According to r2SCAN+rVV10, NpH2Cl8 [C2/m] has a density-of-states mass of conduction electrons of 15 m_e, a conduction band effective density of states Nc at 300 K of 1.4e+21 cm^-3, a separation between the lowest conduction band and the next one of the same spin of 0.00 eV, an energy of the opposite-spin conduction band minimum above the CBM of 0.22 eV, an effective mass of holes of 3.2 m_e and a m*_DOS,h of 3.8 m_e.